## clean GaAs(110) with its in-plane lattice constants changed by +3.0%, neutral Zn atom on Ga's site, 1.44 nm² cell
r2SCAN+rVV10 results
mean length of the Zn atom's bonds to the host (in the top atomic layer): 2.44 Å
mean length of the Zn atom's bonds to the host (in the second atomic layer): 2.49 Å
mean length of the Zn atom's bonds to the host (in the third atomic layer): 2.48 Å
mean length of the Zn atom's bonds to the host (in the fourth atomic layer): 2.47 Å
mean length of the Zn atom's bonds to the host (in the sixth atomic layer): 2.47 Å